Calculated properties

[r2SCAN meta-GGA] MgCd2Se3 (magnesium cadmium selenide) (#164), (11-20) facet, slab thickness = 7.9 Å: surface energy γ = 0.59 J/m^2
[DD-r2SCANH] Cd3Mg2SeSTe3 (#20): calculated band-gap energy = 2.37 eV
[SevenNet-0 (machine-learned potential)] FeCo3Ni2 intermetallic (#156), (11-20) facet, slab thickness = 7.4 Å: surface energy γ = 2.14 J/m^2
[r2SCAN meta-GGA] NbAu4Ag (P4/mmm), neutral Au vacancy (next to 8 Au and 4 Nb), 24-atom cell, from the pure elements: E_form = 1.58 eV
[BEEF-vdW] TaV2Co5 intermetallic (#139), (100) facet, slab thickness = 5.4 Å: calculated band-gap energy = 0.00 eV
[HSE06 hybrid DFT] Ge3Si3N8 (#146), In atom occupying a Ge lattice site (InGe), 1 out of 6: calculated widest gap in the density of states around E_F = 2.914 eV, calculated electronic gap between occupied and empty levels = 1.049 eV, total spin moment m_s of the cell = 1 μ_B, maximum site-projected spin moment = 0.500 μ_B
[DFT (PBEsol)] YbRu2P2 (ytterbium ruthenium phosphide) (#139), neutral P vacancy (VP), 25-atom supercell, referenced to the pure elements: E_form = 4.48 eV
[DFT (PBEsol)] V8Ir intermetallic (#139), (100) facet, slab thickness = 8.9 Å: average DOS within approximately ±0.2 eV of the Fermi level = 1.250 states/eV per atom
[r2SCAN+D4] AlGaNAs (#31), (100) facet, slab thickness = 6.9 Å: electron affinity = 3.64 eV
[HSE06 hybrid DFT] Ba2F2BrI (#99): unit cell dimension a = 4.548 Å, cell parameter along the c axis = 8.149 Å
[r2SCAN+D3(BJ)] NiI3 (nickel iodide) (#148): unit cell dimension a = 6.689 Å, cell parameter along the c axis = 19.75 Å, calculated density = 5.719 g/cc, mean nearest-neighbour distance = 2.652 Å, average layer spacing d_avg = 6.585 Å
[rev-vdW-DF2] RhPd4 intermetallic (#166): average DOS within approximately ±0.2 eV of the Fermi level = 1.921 states/eV per atom